DFT results

We ran r2SCAN+rVV10 shifted to the HSE06 gap on Rb2TiBr2Cl4 (space group I4/mmm) and found that its long-wavelength refractive index is 1.94, its ε∞ is 3.76, its index of refraction at 589 nm is 2.05, its optical anisotropy Δn in the long-wavelength limit is 0.070, its birefringence (λ = 589 nm) is 0.105 and its Abbe number Vd is 9.3.

We ran r2SCAN shifted to the HSE06 gap on Cu2SiO3 (space group Imm2) and found that its long-wavelength refractive index is 2.01, its ε∞ is 4.04, its index of refraction at 589 nm is 2.09, its optical anisotropy Δn in the long-wavelength limit is 0.130, its birefringence (λ = 589 nm) is 0.151 and its E_onset (direct absorption, α = 1/μm) is 2.64 eV.

When WCrLa3O6S3 (space group P63/m) is calculated with r2SCAN shifted to the HSE06 gap, the long-wavelength refractive index is 2.48, the ε∞ is 6.16, the index of refraction at 589 nm is 2.64, the optical anisotropy Δn in the long-wavelength limit is 0.131, the birefringence (λ = 589 nm) is 0.161 and the E_onset (direct absorption, α = 1/μm) is 2.69 eV.

We ran r2SCAN shifted to the HSE06 gap+SOC on PaTl3S4 (space group Cmmm) and found that its long-wavelength refractive index is 2.78, its ε∞ is 7.75, its index of refraction at 589 nm is 3.15, its optical anisotropy Δn in the long-wavelength limit is 0.132, its birefringence (λ = 589 nm) is 0.202 and its E_onset (direct absorption, α = 1/μm) is 1.82 eV.

We ran r2SCAN+rVV10 shifted to the HSE06 gap on cinnabar (mercury(II) sulfide) (space group P3221) and found that its long-wavelength refractive index is 2.74, its ε∞ is 7.50, its index of refraction at 589 nm is 2.98, its optical anisotropy Δn in the long-wavelength limit is 0.204, its birefringence (λ = 589 nm) is 0.273 and its E_onset (direct absorption, α = 1/μm) is 2.57 eV. Experimentally, it has a refractive index of 2.854 (cinnabar, at 589 nm), an electronic permittivity of 6.25 (α, in the basal plane) and a size of the birefringence of 0.347 (cinnabar, at 589 nm, mean value, natural mineral).

When C6H6BNO4 (space group P21/c) is calculated with r2SCAN+rVV10 shifted to the HSE06 gap, the long-wavelength refractive index is 1.79, the ε∞ is 3.21, the index of refraction at 589 nm is 1.86, the optical anisotropy Δn in the long-wavelength limit is 0.342, the birefringence (λ = 589 nm) is 0.416 and the Abbe number Vd is 14.

When samarium(III) selenite (Sm2(SeO3)3) (space group P-1) is calculated with r2SCAN shifted to the HSE06 gap, the long-wavelength refractive index is 1.88, the ε∞ is 3.53, the index of refraction at 589 nm is 1.91, the optical anisotropy Δn in the long-wavelength limit is 0.128, the birefringence (λ = 589 nm) is 0.137 and the Abbe number Vd is 38.

We ran r2SCAN+rVV10 shifted to the HSE06 gap on PrK2Cl5 (space group Pnma) and found that its long-wavelength refractive index is 1.73, its ε∞ is 2.99, its index of refraction at 589 nm is 1.76, its optical anisotropy Δn in the long-wavelength limit is 0.012, its birefringence (λ = 589 nm) is 0.013 and its Abbe number Vd is 42.

When K2YPuO4 (space group P2/m) is calculated with r2SCAN shifted to the HSE06 gap, the long-wavelength refractive index is 1.91, the ε∞ is 3.63, the index of refraction at 589 nm is 1.98, the optical anisotropy Δn in the long-wavelength limit is 0.158, the birefringence (λ = 589 nm) is 0.216 and the E_onset (direct absorption, α = 1/μm) is 2.69 eV.

We ran r2SCAN shifted to the HSE06 gap on SrPF7 (space group P-1) and found that its long-wavelength refractive index is 1.41, its ε∞ is 1.98, its index of refraction at 589 nm is 1.41, its optical anisotropy Δn in the long-wavelength limit is 0.014, its birefringence (λ = 589 nm) is 0.014 and its Abbe number Vd is 130.

We ran r2SCAN shifted to the HSE06 gap+SOC on RbFrAt2O6 (space group Pm) and found that its long-wavelength refractive index is 2.17, its ε∞ is 4.71, its index of refraction at 589 nm is 2.40, its optical anisotropy Δn in the long-wavelength limit is 0.160, its birefringence (λ = 589 nm) is 0.285 and its E_onset (direct absorption, α = 1/μm) is 2.11 eV.

When barium nickel tetrafluoride (BaNiF4) (space group Cmc21) is calculated with r2SCAN+U shifted to the HSE06 gap, the long-wavelength refractive index is 1.55, the ε∞ is 2.41, the index of refraction at 589 nm is 1.56, the optical anisotropy Δn in the long-wavelength limit is 0.024, the birefringence (λ = 589 nm) is 0.026 and the Abbe number Vd is 76.

We ran r2SCAN shifted to the HSE06 gap on K3NbOHF7 (space group C2/c) and found that its long-wavelength refractive index is 1.48, its ε∞ is 2.18, its index of refraction at 589 nm is 1.49, its optical anisotropy Δn in the long-wavelength limit is 0.102, its birefringence (λ = 589 nm) is 0.110 and its Abbe number Vd is 62.

We ran r2SCAN shifted to the HSE06 gap on MgSnO3 (space group R3c) and found that its long-wavelength refractive index is 1.87, its ε∞ is 3.50, its index of refraction at 589 nm is 1.90, its optical anisotropy Δn in the long-wavelength limit is 0.024, its birefringence (λ = 589 nm) is 0.024 and its Abbe number Vd is 36.

When NbVCo2Sn2 (space group Pm) is calculated with r2SCAN shifted to the HSE06 gap, the long-wavelength refractive index is 4.69, the ε∞ is 22.0, the index of refraction at 589 nm is 7.67, the optical anisotropy Δn in the long-wavelength limit is 0.013, the birefringence (λ = 589 nm) is 0.568 and the E_onset (direct absorption, α = 1/μm) is 1.69 eV.

When NpPaNa2N4 (space group P2/m) is calculated with r2SCAN shifted to the HSE06 gap, the long-wavelength refractive index is 2.48, the ε∞ is 6.14, the index of refraction at 589 nm is 2.71, the optical anisotropy Δn in the long-wavelength limit is 0.586, the birefringence (λ = 589 nm) is 0.784 and the E_onset (direct absorption, α = 1/μm) is 2.52 eV.